First-principles data

Formula	Space group	System	Functional	Result
FeCoNi3	Cm	-	r2SCAN+rVV10	formation energy -0.06 eV atom⁻¹
Y5SiSe4	I4/m	neutral Y vacancy (next to 5 Se and 1 Si), 30-atom cell	r²SCAN	mean outward displacement of first-shell atoms from the defect site 0.014 angstrom; maximum host-atom displacement 0.056 angstrom
triclinic Pb7S5Se2	P-1	V_{Pb} (q = 0) (site 2 of 4), 28-atom supercell	r²SCAN	mean outward displacement of first-shell atoms from the defect site 0.131 angstrom; maximum host-atom displacement 0.161 angstrom
ZrTaC2	P3m1	neutral C vacancy (site 3 of 6), 36-atom cell, from the pure elements	GGA-PBEsol	formation enthalpy 0.50 eV